PBE0-D4//rev-vdW-DF2 gives gaseous Bi2(Et)4 in the saturated vapor over solid Bi2(Et)4 (molecular crystal, space group P21/c, 2 formula units per primitive cell) (remark: the same calculation in rev-vdW-DF2 missed its lab check on differences between like compounds; melting and decomposition are ignored; this method overstates metal-organics' vapor pressures, on average over tenfold) a mole fraction (at the temperature where the vapor pressure is 1 Torr) of 1.